rutile-type manganese(II) fluoride
functional: PBE, unrelaxed
average altermagnetic spin-splitting energy at the PBE level: 0.049 eV
largest altermagnetic band splitting calculated with PBE: 0.20 eV
highest magnetic moment on any atomic site at the PBE level: 4.15 μB